Within r2SCAN+D3(BJ), Hf2GeN4 (space group I-42d) (remark: doubtful: the cell and its end members may not have kept one structure) is found to have a Hf3N4–Ge3N4 mixing energy (I-43d endmembers as reference) of 51.64 meV/atom.